Simulation summary

## adsorbed Br2 on bare Ir(111), coverage 0.98 per nm², reacted: split into 2 × Br (on Ir), 1 Br-Br bond opened
r²SCAN+rVV10 results
net Bader charge on the adsorbate's original atoms: -0.45 e
work function change on adsorption: -0.60 eV

## adsorbed Br2 on bare Ru(0001), coverage 0.99 per nm², reacted: split into 2 × Br (on Ru), 1 Br-Br bond opened
r²SCAN+rVV10 results
net Bader charge on the adsorbate's original atoms: -0.74 e
work function change on adsorption: -0.29 eV

## adsorbed SnBr4 on bare Cu(111), coverage 1.14 per nm², reacted: split into SnBr2 (on Cu) and 2 × Br (on Cu), 2 Br-Sn bonds opened
r²SCAN+rVV10 results
net Bader charge on the adsorbate's original atoms: -1.15 e
work function change on adsorption: -0.21 eV

## adsorption structure of HCl on bare, non-hydroxylated m-ZrO2(-111), coverage 0.75 per nm², reacted: split into Cl (on Zr) and H (on O), 1 Cl-H bond opened
r²SCAN+rVV10 results
net Bader charge on the adsorbate's original atoms: -0.14 e
vacuum level shift on adsorption: 0.10 eV